First-principles data

| Crystal | Space group | Method | Result |
|---|---|---|---|
| Hf2GaN | R3m | DFT (r2SCAN) | bulk modulus 168 GPa |
| Sc2HfPt9 | P4/mmm | DFT (r2SCAN) | L* value 81; CIELAB a* (+ red, − green) 0.00; yellowness (b*) -2; chroma C* 2 |
| Y2PdZn3Al4 | P-4m2 | DFT (r2SCAN) | stiffness coefficient c11 137 GPa; stiffness coefficient c12 55.1 GPa; stiffness coefficient c13 77.0 GPa; stiffness coefficient c33 139 GPa; stiffness coefficient c44 53.8 GPa; stiffness coefficient c66 50.8 GPa |
| K2MoOCl5 (potassium oxopentachloromolybdate(V)) | I4mm | r²SCAN+U+rVV10 | electron effective mass 4.10 m₀ |
| La6Sb3AsS2 | C2/m | r²SCAN+rVV10 | Drude plasma energy ħΩ_p 3.25 eV; √⟨v_F²⟩ 5.86 ×10⁵ m/s; λ × ρ_0 28.3 ×10⁻¹⁶ Ω m²; ω_p,min 3.18 eV; largest intraband plasma frequency 3.36 eV; ρλ product along the best axis 27.7 ×10⁻¹⁶ Ω m² |
| CaLaIn | P63/mmc | DFT (r2SCAN) | magnitude of the La quadrupole coupling constant 27.0 MHz; highest pure quadrupole resonance frequency of lanthanum 5.79 MHz; main component V_zz of the EFG tensor at In -0.64 ×10²¹ V/m²; asymmetry parameter of the electric field gradient at In 0.00; magnitude of the In quadrupole coupling constant 11.9 MHz; highest pure quadrupole resonance frequency of indium 1.98 MHz |
| Li3Mn3VS8 | R-3m | DFT (r2SCAN) | electronic DOS at the Fermi energy 0.45 per eV per atom |
| Sc2OsTl | P4/mmm | DFT (r2SCAN) | L* value 78; CIELAB a* (+ red, − green) 1; yellowness (b*) 5; chroma C* 5 |
| CsK2Pb2Br7 | Imm2 | r²SCAN+rVV10 | mean Bader charge on cesium atoms 0.90 e; mean Bader charge on potassium atoms 0.82 e; mean Bader charge on lead atoms 1.19 e; mean Bader charge on bromine atoms -0.70 e |
| Rb2MnBr6 | Fm-3m | r²SCAN+U+rVV10 | closest Mn–Br contact distance 2.48 Å; closest Rb–Br contact distance 3.64 Å |
| Hf2Ti3Si4 | P21/c | DFT (r2SCAN) | Drude plasma energy ħΩ_p 2.99 eV; √⟨v_F²⟩ 3.23 ×10⁵ m/s; λ × ρ_0 18.6 ×10⁻¹⁶ Ω m²; ω_p,min 2.64 eV; largest intraband plasma frequency 3.39 eV; ρλ product along the best axis 14.3 ×10⁻¹⁶ Ω m² |
| Ra5SrSe6 | C2/m | r²SCAN+rVV10 | selenium 4p occupation number per atom 5.5; selenium 4p band centre (filled states only, valence band top at zero) -0.75 eV |
| α-V4As3 | - | DFT (r2SCAN) | average Bader volume per V atom 11.1 Å3; average Bader volume per As atom 21.1 Å3 |
| CsNaThO3 | P21/m | r²SCAN + spin-orbit coupling | valence-band spin splitting Δ_v 0.00 meV; valence-band spin-splitting coefficient α 0.00 eV Å; SOC-induced conduction-band spin splitting 0.00 meV; coefficient α of the linear-in-k spin splitting in the conduction band 0.00 eV Å |
| Na3Pu4O12 | P-1 | DFT (r2SCAN) | mean atomic volume 14.8 Å³/atom |
| YAlTeO6 | P-31c | DFT (r2SCAN) | E(VB) − E(VB−1) 0.00 eV |
| Sr2Au3Ga4Sn | P-4m2 | DFT (r2SCAN) | worst-axis ρ_0λ 29.0 ×10⁻¹⁶ Ω m² |
| Li3MnCr2S6 | C2/m | DFT (r2SCAN) | magnetic polarization J 0.60 T |
| MnPoI6 | P-31m | r²SCAN+U+rVV10 shifted to the HSE06 gap | index of refraction at 589 nm for light polarized perpendicular to the c-axis 2.90; refractive index at 589 nm for light polarized along c 3.01 |
| TiTcGa | I4mm | DFT (r2SCAN) | mean atomic volume 14.8 Å³/atom |
| C11H12BrClN2O2 | P-1 | r²SCAN+rVV10 | electron effective mass m_n* (density of states) 5.1 m₀; electron effective density of states (Nc) at 300 K 2.9e+20 cm⁻³; CB1–CB2 separation 0.12 eV; hole effective mass 5.0 m₀; m*_DOS,h 6.0 m₀; 300 K effective density of valence-band states N_V 3.7e+20 cm⁻³ |
| Ba3Pd9SbP2 | P-3m1 | DFT (r2SCAN) | imaginary dielectric function ε_2 (interband only) at 0.5 eV 30; imaginary dielectric function ε_2 (interband only) at 0.75 eV 26; imaginary dielectric function ε_2 (interband only) at 1 eV 25; imaginary dielectric function ε_2 (interband only) at 1.25 eV 18; imaginary dielectric function ε_2 (interband only) at 1.5 eV 16; imaginary dielectric function ε_2 (interband only) at 2 eV 8.7 |
| K2CdI2F2 | I4/mmm | r²SCAN+rVV10 | closest Cd–F contact distance 2.32 Å; closest Cd–I contact distance 2.85 Å; closest K–F contact distance 2.91 Å |
| Y2Rh2Zn3 | C2/m | DFT (r2SCAN) | stiffness coefficient c44 71.5 GPa; stiffness coefficient c55 46.5 GPa; stiffness coefficient c66 33.5 GPa; stiffness coefficient c15 1.8 GPa; stiffness coefficient c25 3.4 GPa; stiffness coefficient c35 18.4 GPa |